Simulation summary

Crystal  Symmetry  Theory  Remark  Result
hcp Au  P63/mmc  HSE12s  -  softest optical mode frequency at q = 0 (negative if unstable) 48.92 cm⁻¹
Li2GeS3  Imm2  PET-OMAD-S (machine-learned potential)  without LO-TO splitting  highest phonon wavenumber at q = 0 (without LO–TO splitting) 427 cm⁻¹